First-principles data

We ran HISS on the (100) surface of Ti4Co (I4/m) (7.0 Å film) (remark: doubtful: it includes the strain energy of another functional's geometry) and found that its surface energy is 2.32 J/m2.

When As substituting for S (site 2 of 2) in CdHgS2 (Pmc21) (1 in 16) is calculated with DFT-PBEsol, the substitution energy is 1.90 eV.

We ran DFT-HSE06 on a neutral nickel-site vacancy in Fe₇Pt₃Ni₂ (P2/m, #10) (24-atom supercell) (remark: doubtful: the cells may be in different spin or electronic states, so their differences needn't come from the stated change) and found that its density of states within about 0.4 eV of the Fermi level is 0.278 states/eV per atom, its spin polarisation near the Fermi level is -41.93 %, its net spin moment of the cell is 49.11 μB and its largest spin moment on one atom is 3.408 μB.

When the (100) surface of RuRh2Pt (I4/mmm) (9.5 Å film) is calculated with HISS+SOC, the work function is 5.32 eV.

We ran HSEsol on a (010)-oriented Cu₂HgSiSeTe₃ surface (Cm, #8) (4.3 Å thin film) (remark: doubtful: it includes the strain energy of another functional's geometry) and found that its surface energy is 0.38 J/m2.

When a (010)-oriented Pd₄AuIn surface (C2/m, #12) (3.9 Å thin film) is calculated with DFT-PBEsol, the work function is 5.00 eV.

We ran HSE06+D3(BJ) on a 2D form of MgZnBi (C2/m, #12) (2 ML) and found that its work function is 4.00 eV.

When a (001)-oriented Pt₇Ag₅ surface (C2/m, #12) (6.9 Å thin film) is calculated with v2-sregTM, the work function is 5.43 eV.